Computed values

Q: What does HSE06 on r²SCAN+rVV10 geometries give for oxygen-deficient monoclinic HfO2 (P21/c) with La at a cation fraction of 12.5%, compensating vacancies at 3.12% of the oxygen positions and plane-by-plane dopant filling of contiguous cation planes normal to the polar cell's b axis (Hf28La4O62 supercell, zero stress) (remark: not checked against measurements)?
A: The offset of the highest occupied level from that of the polar Pca2_1 phase, aligned at the anions is -0.14 eV and the CBO with respect to the polar Pca21 phase, aligned at the anions is -0.18 eV.

Q: What does HSE06 on r²SCAN+rVV10 geometries give for tetragonal (P42/nmc) Hf0.25Zr0.75O2 with Ga on 6.25% of the cation sites and compensating vacancies on 1.56% of the O sites (stress-free, one quasi-random Zr23Hf7Ga2O63 cell) (remark: not checked against measurements)?
A: The offset of the highest occupied level from that of the polar Pca2_1 phase, aligned at the anions is -0.16 eV and the CBO with respect to the polar Pca21 phase, aligned at the anions is 0.26 eV.

Q: What does HSE06 on r²SCAN+rVV10 geometries give for the tetragonal P42/nmc phase of Hf0.5Zr0.5O2 with Mg on 3.12% of the cation sublattice, 1.56% of O sites vacant for charge compensation and a further 1.56% vacant without compensation (relaxed lattice parameters and positions (zero stress), one Zr16Hf15MgO62 SQS, no configurational averaging) (remark: not checked against measurements)?
A: The offset of the highest occupied level from that of the polar Pca2_1 phase, aligned at the anions is 0.30 eV and the CBO with respect to the polar Pca21 phase, aligned at the anions is 0.15 eV.

Q: What does HSE06 on r²SCAN+rVV10 geometries give for Eu-doped, O-deficient tetragonal Hf0.5Zr0.5O2 (P42/nmc) with Eu on 6.25% of cation sites and compensating vacancies on 1.56% of O sites (relaxed lattice parameters and positions (zero stress), one Hf15Zr15Eu2O63 SQS, no configurational averaging) (remark: not checked against measurements; 4f levels left out)?
A: The offset of the highest occupied level from that of the polar Pca2_1 phase, aligned at the anions is -0.08 eV and the CBO with respect to the polar Pca21 phase, aligned at the anions is 0.84 eV.

Task: estimate the HSE06 on r²SCAN+rVV10 geometries result for barium-doped o-Hf0.75Zr0.25O2 (Pbcn), dopant content 3.12% of cation sites, compensating oxygen-vacancy content 1.56% of oxygen sites (relaxed lattice parameters and positions (zero stress), one Hf23Zr8BaO63 SQS, no configurational averaging) (remark: not checked against measurements).
Answer: offset of the highest occupied level from that of the polar Pca2_1 phase, aligned at the anions -0.25 eV and CBO with respect to the polar Pca21 phase, aligned at the anions -0.06 eV

Task: estimate the HSE06 on r²SCAN+rVV10 geometries result for antipolar orthorhombic (Pbca) Hf0.25Zr0.75O2 with Ba on 6.25% of the cation sites and compensating vacancies on 3.12% of the O sites (stress-free, one quasi-random Zr23Hf7Ba2O62 cell) (remark: not checked against measurements).
Answer: offset of the highest occupied level from that of the polar Pca2_1 phase, aligned at the anions -0.11 eV and CBO with respect to the polar Pca21 phase, aligned at the anions 0.03 eV

Task: estimate the HSE06 on r²SCAN+rVV10 geometries result for ZrO2 with the monoclinic P21/c structure and dual cation substitution by Ge (3.12%) and Ce (3.12%) (relaxed lattice parameters and positions (zero stress), one Zr30GeCeO64 SQS, no configurational averaging) (remark: not checked against measurements).
Answer: offset of the highest occupied level from that of the polar Pca2_1 phase, aligned at the anions 0.01 eV and CBO with respect to the polar Pca21 phase, aligned at the anions 0.14 eV

Task: estimate the HSE06 on r²SCAN+rVV10 geometries result for Gd-doped, O-deficient tetragonal Hf0.25Zr0.75O2 (P42/nmc) with Gd on 6.25% of cation sites and compensating vacancies on 1.56% of O sites (relaxed lattice parameters and positions (zero stress), one Zr23Hf7Gd2O63 SQS, no configurational averaging) (remark: not checked against measurements; 4f levels left out).
Answer: offset of the highest occupied level from that of the polar Pca2_1 phase, aligned at the anions -0.06 eV and CBO with respect to the polar Pca21 phase, aligned at the anions 0.73 eV